{"formula": "H/Si(110) (initially one H atop each surface Si) with 7.2 × 10¹⁴ cm⁻² of the H replaced by F", "case": "recoil ejection of SiF from the surface, SiF group with 3 Si–Si bonds to the solid and its Si at 1.33 Å below the outermost atom, launched as a whole along the outward normal, 1.25 nm² surface cell, T = 0 K", "xc": "HSE06 on r2SCAN geometries", "remark": "the same calculation in r2SCAN missed its lab check on differences between elements' cohesive energies", "unrelaxed binding energy of SiF (cost of removal as a neutral unit, all atoms fixed) [eV]": 6.48}